We ran PBEsol on the Ru-Pt compound Ru₅Pt [P6̄m2, No. 187] and found that its volume per atom is 13.6 Å³ per atom.
We ran PBEsol on the aluminum tantalum niobium oxide Al₂TaNbO₈ [Cm, No. 8] (+2.4% biaxial strain in the (001) plane) and found that its E_strained − E_unstrained is 15.53 meV atom⁻¹ and its average in-plane stress (tensile positive) is 8.422 GPa.
When the magnesium tin nitride MgSnN₂ [P6̄m2, No. 187] is calculated with PET-OMat-S (machine-learned potential) (remark: without LO-TO splitting), the highest optical phonon frequency at Γ is 553 cm^-1.
We ran r²SCAN on the tantalum niobium carbide TaNb₅C₆ [P6̄m2, No. 187] (on the lattice of TaNb5N6) and found that its avg. NN distance r_NN is 2.229 Å and its ⟨d⟩ from the C site to its 6 NNs is 2.230 Å.